Computed values

When one impact of a neutral 35 eV Ar atom on clean (110)-oriented tungsten surface (perpendicular impact on a slab at 0 K, lateral offsets of 0.87 Å from an uppermost W and 0.84 Å from W lying 2.1 Å below the top, depth positive below the highest host atom) is calculated with r²SCAN molecular dynamics (remark: one trajectory, not a mean), the projectile KE after 1 fs is 35.02 eV, the projectile KE after 6 fs is 34.98 eV, the projectile KE after 11 fs is 34.75 eV, the projectile KE after 16 fs is 33.68 eV, the projectile KE after 21.3 fs is 26.81 eV and the projectile KE after 26.4 fs is 10.61 eV.